{"formula": "Fe1 Zn2", "sg": "Cmcm, orthorhombic", "case": "(010) slab, 13.9 Å film", "xc": "HSE06", "remark": "doubtful: it includes the strain energy of another functional's geometry", "surface formation energy [J m⁻²]": 1.41}
{"formula": "LiBeN", "sg": "P21/c", "case": "(001) surface, 11.8 Å film", "xc": "HSE06", "surface formation energy [J m⁻²]": 2.66}
{"formula": "Au1 Pd4 W1", "sg": "Pmmm, orthorhombic", "case": "(110) slab, 9.1 Å film", "xc": "HSE06", "remark": "doubtful: it includes the strain energy of another functional's geometry", "surface formation energy [J m⁻²]": 1.44}
{"formula": "Pb4 Sn1 Te5", "sg": "I4/mmm, tetragonal", "case": "(100) slab, 9.1 Å film", "xc": "LDA", "remark": "doubtful: it includes the strain energy of another functional's geometry", "surface formation energy [J m⁻²]": 0.36}